Calculated properties

Calculations on a (001) slab of monoclinic LaBrI$_2$ in No. 11 (7.5 Å film) with DFT-HSE06 yield an electron affinity (EA) of 3.32 eV.
Calculations on the (100) surface of Ga5PSb4 in Imm2 (4.2 Å film) with DFT-PBEsol yield an electron affinity (EA) of 3.89 eV.
Calculations on a (010) slab of orthorhombic Na$_2$PtS$_2$ in No. 71 (9.9 Å film) with DFT-HSE06 yield an electron affinity (EA) of 4.53 eV.
With DFT-HSE06, we obtain for a (001) slab of monoclinic Na$_5$GaGe$_2$ in No. 11 (8.1 Å film) an electron affinity (EA) of 2.20 eV.
With HSE03, we obtain for a (100) slab of tetragonal Cs$_2$PdHgCl$_6$ in No. 139 (3.7 Å film) an electron affinity (EA) of 3.65 eV.
Calculations on a (11$\bar{2}$0) slab of trigonal BaSrZn$_2$Sn$_2$ in No. 164 (4.6 Å film) with r2SCAN+SOC yield an electron affinity (EA) of 2.74 eV.
Calculations on a (11$\bar{2}$0) slab of trigonal BeCdZnTe$_3$ in No. 156 (8.5 Å film) with HSE12 yield an electron affinity (EA) of 2.99 eV.
Calculations on a (10$\bar{1}$0) slab of trigonal MgCd$_2$Se$_3$ in No. 164 (13.7 Å film) with HSEsol yield an electron affinity (EA) of 4.97 eV.
With EV93, we obtain for a (100) slab of monoclinic InAl$_5$As$_6$ in No. 5 (18.3 Å film) an electron affinity (EA) of 3.76 eV.
With DFT (LDA), we obtain for a (001) slab of orthorhombic Pb$_2$CdS$_3$ in No. 71 (18.2 Å film) an electron affinity (EA) of 4.01 eV.
Calculations on a (010) slab of orthorhombic K$_2$AuAgO$_4$ in No. 38 (10.7 Å film) with DFT-PBEsol yield an electron affinity (EA) of 3.83 eV.
Calculations on the (100) surface of PbB2Se4 in I422 (7.4 Å film) with TASK yield an electron affinity (EA) of 3.23 eV.